formula; space group; case; functional; result
anhydrous lithium hydroxide; R3m, no. 160; -; PBEsol; low-frequency dielectric constant 8
La5Sn3; P63/mcm; -; PBE; atomic volume 34 Å^3/atom
zinc tin trioxide; R32, no. 155; +1% biaxial strain in the (0001) plane; PBEsol; "cell parameter a 5.330 Å; unit-cell edge length c 14.10 Å; density 6.666 g/cm³; nearest-neighbor distance averaged over all atoms 2.042 Å; shortest Sn nearest-neighbour distance 2.048 Å; longest Sn–neighbour distance in the first coordination sphere 2.149 Å"
ordered Hf0.75Zr0.25O2; Amm2, no. 38; +1.6% uniaxial strain along [100]; optB88-vdW; electron effective mass 0.96 m0